{"compound": "Sr2MgAu intermetallic", "system": "(110) surface slab, ~8 Å thick, indexed on the ordered crystal's axes, outermost Au replaced by Pt", "method": "HSE06 hybrid DFT", "remark": "doubtful", "average DOS within approximately ±0.2 eV of the Fermi level [states/eV per atom]": 0.598}